## Ga4BP5 (R3m)
HSE06 results
volume: 18.6 Å³/atom

## Nb4ZnAlC2 (P-6m2)
r2SCAN results
volume: 14.6 Å³/atom

## ZrTiCo2Cu2In2 (P-4m2)
HSE12s+SOC results
volume: 15.7 Å³/atom

## Zn3CdGa2P2N8 (P1)
r²SCAN+SOC results
volume: 11.0 Å³/atom